First-principles data

| Compound | Space group | Method | Result |
|---|---|---|---|
| BaUTiO₆ | No. 14 | r2SCAN shifted to the HSE06 gap with spin–orbit coupling | refractive index n along [010] at λ = 589 nm 2.00; principal index of refraction at λ = 589 nm with vibration direction 25° from c 2.03; refractive index for 589 nm light polarised at an angle of 11° to the a-axis 2.09 |
| AuO | No. 12 | r2SCAN+rVV10 | gold 5d occupation number per atom 9.1; Au 5d-band center vs. VBM (occupied states) -3.94 eV; oxygen 2p occupation number per atom 4.9; O 2p-band center vs. VBM (occupied states) -5.17 eV |
| Y₄GaTe₂S | No. 10 | r2SCAN+rVV10 | minimum yttrium–gallium bond distance d_min 2.82 Å; minimum yttrium–sulfur bond distance d_min 2.84 Å; minimum yttrium–tellurium bond distance d_min 3.08 Å |
| C16H10Cl2N2O4 | P21/c | r2SCAN+rVV10 | convex hull distance ΔE_hull 314 meV/atom; cohesive energy (E_coh) 5.22 eV atom⁻¹; density 1.73 g cm⁻³ |
| Ba₃Y₂O₅Br₂ | No. 139 | DFT-r2SCAN | theoretical Eg (direct) 4.27 eV |
| Zr₆CoPd | No. 139 | DFT-r2SCAN | bulk elastic modulus 110 GPa |
| CoPtCu | No. 129 | DFT-r2SCAN | worst-axis resistivity scaling figure of merit ρ0 × λ 13.0 ×10⁻¹⁶ Ω m²; spin polarization of the current 45 % |
| NiInSb | No. 216 | DFT-r2SCAN | plasma frequency ωp 5.16 eV; root-mean-square Fermi velocity 7.74 ×10⁵ m/s; ρ·λ 14.8 ×10⁻¹⁶ Ω m² |
| MnTeO₄ | No. 65 | r2SCAN+U | Fermi-level density of states 0.15 per eV per atom |
| CoBe₄Ga | No. 216 | DFT-r2SCAN | main component Vzz of the EFG tensor at Co 0.00 ×10²¹ V/m²; main component Vzz of the EFG tensor at Be -0.24 ×10²¹ V/m²; quadrupole asymmetry parameter for beryllium 0.00; unsigned quadrupole coupling constant (QCC) of Be 0.302 MHz; frequency of the uppermost Be NQR line 0.151 MHz; main component Vzz of the EFG tensor at Ga 0.00 ×10²¹ V/m² |
| AuSb2Te | R-3m | r2SCAN+rVV10 | Fermi-level density of states 0.50 per eV per atom |
| Pd4Cu3As2 | P-3m1 | DFT-r2SCAN | Re(ε) at 633 nm -2.2; imaginary relative permittivity (2nk) at 633 nm 14 |
| SrZn₂Si₂ | No. 11 | DFT-r2SCAN | worst-axis resistivity scaling figure of merit ρ0 × λ 137 ×10⁻¹⁶ Ω m² |
| BaCa₂Ga₄ | No. 71 | DFT-r2SCAN | closest Ga–Ga contact distance 2.53 Å; minimum calcium–gallium bond distance d_min 3.21 Å; minimum barium–gallium bond distance d_min 3.50 Å |
| BaSn(OH)6 | P21/c | r2SCAN shifted to the HSE06 gap | direct absorption edge (α = 1 μm⁻¹) 5.99 eV; theoretical onset energy in excess of the band gap Eg 0.34 eV; direct absorption edge (α = 10 μm⁻¹) 6.75 eV; linear absorption coefficient (direct transitions, 589 nm) 0.00 per μm; photovoltaic efficiency limit of a 0.5 μm film from direct optical transitions 0.0 % |
| CoMn₂(PO₄)₃ | No. 2 | r2SCAN+U shifted to the HSE06 gap | index of refraction at 4° to the b-axis for a wavelength of 589 nm 2.12; refractive index for 589 nm light polarised at an angle of 3° to the a-axis 2.15; refractive index approximately perpendicular to (001) at a wavelength of 589 nm 2.58 |